First-principles data

formula	space group	theory	remark	result
Mn$_{6}$GeSi	P4/mmm	RPBE	not the ground state	density of states within about 0.2 eV of the Fermi level 1.069 states/eV per atom; spin polarisation near the Fermi level 47.38 %; largest spin moment on one atom 1.886 μB
NiAl	P6$_{3}$/mmc	WC	-	density of states within about 0.2 eV of the Fermi level 0.323 states/eV per atom